Computed values

formula; symmetry; system; functional; specific surface energy [J m-2]
TiNb(110); P4/nmm, #129; 9.2 Å thick; DFT (PBEsol); 2.09
CoCu5Sn6(11-20); R-3, #148; 10.6 Å thick; DFT (PBEsol); 1.09